DFT-r2SCAN predicts that a (11-20) slab of vanadium monosulfide in P-6m2 (d<sub>slab</sub> = 10.9 Å) (remark: doubtful) has a net moment of 0.28 μB per atom.
LAK gives the (001) surface of CrSi2 in Fddd (10.5 Å film) a net moment of 0.27 μB per atom.
DFT-PBEsol gives a (11-20)-cut slab of Co<sub>3</sub>Cu (approx. thickness: 7 Å, orientation: {110} (parent cubic basis)) a net moment of 1.25 μB per atom.
rev-vdW-DF2 gives a (100) slab of CoNiCu in P4/nmm (d<sub>slab</sub> = 6.2 Å) a net moment of 0.76 μB per atom.